DFT results

crystal, symmetry, case, functional, remark, result
trigonal GeSiCSn, "P3m1, trigonal", -, r2SCAN, -, formation energy per atom 0.4 eV atom⁻¹
tetragonal LaPt₂GeSi, "P4/nmm, tetragonal", -, PBE, -, cell length a 4.361 Å; unit-cell edge length c 10.06 Å; crystal density 10.93 g/cc; mean nearest-neighbor separation 2.659 Å; shortest nearest-neighbor distance 2.454 Å
K2AgSbCl6, Fm-3m, -, PET-MAD-S 1.6+D3(BJ) (machine-learned potential), -, atomic volume 29 Å³ per atom
orthorhombic Hf₃ZrO₈, "Pmm2, orthorhombic", "Ta replacing Hf (site 2 of 2), 1 in 6", PBEsol, -, cell length a 3.559 Å; length of lattice vector b 7.127 Å; unit-cell edge length c 5.125 Å; average of the 4 shortest interatomic distances from the doping site 2.009 Å; change in average atomic volume -0.304 %
monoclinic ZrSnSe₄, "C2/m, monoclinic", "isolated sheet, 1 layer", PBE+D3(BJ), -, cleaving energy 0.4 J m⁻²
tetragonal Ti₂TaAl₅, "P4/mmm, tetragonal", "W replacing Ta, 1 in 4", PBEsol, -, "near-Fermi-level density of states (DOS, window half-width ≈ 0.4 eV) 0.518 states/eV per atom"
rhombohedral Mg₄CoO₅, "R-3m, rhombohedral", -, MACE-MPA-0 (machine-learned potential), -, elastic stiffness coefficient c44 91.04 GPa; Poisson's ratio (Hill) 0.235
α-GeTe, R3m, "neutral Te-on-Ge antisite, 32-atom cell, Te-rich", SCAN, doubtful: it includes the strain energy of another functional's geometry, energy of formation 0.5 eV
tetragonal PtNiSi₂ (110), "P4mm, tetragonal", 4.6 Å film, r2SCAN, -, vacuum work function 5.0 eV
MoNiSi, F-43m, "(110) surface, 3.9 Å film", BLYP, doubtful: it includes the strain energy of another functional's geometry, surface energy σ 1.2 J m⁻²
rhombohedral YGaAl₂O₆, "R32, rhombohedral", -, SevenNet-0 (machine-learned potential), -, formation energy per atom -2.7 eV atom⁻¹
antiperovskite Ni₃CdC, -, "Al replacing Cd, 1 in 8", PBEsol, doubtful, "near-Fermi-level density of states (DOS, window half-width ≈ 0.4 eV) 0.602 states/eV per atom"